DFT results

* BaPt2Zn2 [I4/mmm], Sr substitutional on Ba, 1 in 5: DFT-r2SCAN lattice parameter a 4.332 Å, lattice constant c 11.01 Å, mean distance between the dopant and its 16 nearest neighbours 3.413 Å, ΔV/V (per-atom volumes) -1.107 %
* BaSrAg2Te2F2 [P4mm]: DFT-r2SCAN lattice parameter a 4.438 Å, lattice constant c 9.722 Å
* In5GaAs2Sb4 [P1], Ge substitutional on As, 1 in 6: DFT-r2SCAN lattice parameter a 6.335 Å, lattice parameter b 7.771 Å, lattice constant c 8.914 Å, mean distance between the dopant and its 4 nearest neighbours 2.589 Å, ΔV/V (per-atom volumes) -0.225 %
* NiCu3O6 [Cmmm]: DFT-r2SCAN lattice parameter a 7.140 Å, lattice parameter b 9.493 Å, lattice constant c 2.876 Å
* IrGeP [Pmn21]: DFT-r2SCAN lattice parameter a 2.905 Å, lattice parameter b 5.388 Å, lattice constant c 6.102 Å
* Cd2Sn2PSb3 [C2]: DFT-r2SCAN lattice parameter a 14.03 Å, lattice parameter b 6.445 Å, lattice constant c 6.380 Å
* hafnium triselenide (HfSe3) [P21/m], C substitutional on Se (site 1 of 3), 1 in 24: r2SCAN+D3(BJ) lattice parameter a 5.364 Å, lattice parameter b 3.766 Å, lattice constant c 9.417 Å, average nearest-neighbor distance at the doped site 1.945 Å, ΔV/V (per-atom volumes) 0.126 %
* HgZn2SSe2 [Cm], I substitutional on Se (next to 2 Hg and 2 Zn), 1 in 12: DFT-r2SCAN lattice parameter a 13.60 Å, lattice parameter b 4.035 Å, lattice constant c 5.831 Å, mean distance between the dopant and its 4 nearest neighbours 2.933 Å, ΔV/V (per-atom volumes) 2.555 %